Mo [Im-3m, #229], diffusion of interstitial B; r2SCAN meta-GGA (remark: this method missed its lab check on diffusivities); migration barrier for 3D diffusion without ZPE correction: 1.28 eV; ZPE-corrected migration barrier for 3D diffusion: 1.24 eV
TiAlN2 [I4_1/amd, #141], diffusion of interstitial H; r2SCAN meta-GGA (remark: not checked against measurements); migration barrier for 3D diffusion without ZPE correction: 0.50 eV; ZPE-corrected migration barrier for 3D diffusion: 0.40 eV
TaN [P-6m2], H migration by the interstitial mechanism; r2SCAN+rVV10 on rescaled r2SCAN geometries (remark: not checked against measurements); migration barrier for 3D diffusion without ZPE correction: 2.59 eV; 3D diffusion barrier with r2SCAN zero-point correction: 2.58 eV
Rh [Fm-3m, #225], diffusion of interstitial Cl; r2SCAN+rVV10 on rescaled r2SCAN geometries (remark: not checked against measurements; the small cell strains the interstitial, raising its energy; the small cell strains the saddle, raising its energy); migration barrier for 3D diffusion without ZPE correction: 1.36 eV; 3D diffusion barrier with r2SCAN zero-point correction: 1.35 eV